First-principles data

| crystal | case | method | remark | result |
|---|---|---|---|---|
| Ru(acac)2(CO)2* ⟶ Ru(CH3C(O)CHC(CH2)O)(acac)(CO)2* + H* over Ru(0001) at a precoverage of 15.7 Zn nm⁻² | 1.59 nm² cell, acac: acetylacetonate | r2SCAN+rVV10//rev-vdW-DF2 | the same calculation in rev-vdW-DF2 missed its lab check on clean surfaces' barriers | energy barrier for the surface reaction from the adsorbed initial state 1.36 eV; transition-state energy relative to the gas-phase reactant 0.69 eV |
| reaction Ni(CH2CHCH2)(Cp)* → Ni(Cp)* + CH2CHCH2* on Ni/Si-terminated NiSi(111) precovered with 2.6 N(CH3)2 per nm² | lateral cell area: 1.16 nm² | rev-vdW-DF2 | this method missed its lab check on clean surfaces' barriers; the layer rearranges into a higher form than its reference, and a lower one may exist; the barrier may be too high, as the path starts above the reactants' lowest state | energy barrier for the surface reaction from the adsorbed initial state 0.96 eV |
| surface reaction CCHCC(O)CH2CH2CC_ads → CH2C(O)CCHC_ads + CH2CC_ads over Ir(100) | - | r2SCAN+rVV10//rev-vdW-DF2 | the same calculation in rev-vdW-DF2 missed its lab check | energy barrier for the surface reaction from the adsorbed initial state 1.49 eV |
| H atom transfer from adsorbed HN(CH3)2 to the Al-terminated NiAl(100) surface, leaving N(CH3)2* | - | r2SCAN+rVV10//rev-vdW-DF2 | the same calculation in rev-vdW-DF2 missed its lab check | energy barrier for the surface reaction from the adsorbed initial state 0.84 eV; transition-state energy relative to the gas-phase reactant -0.68 eV |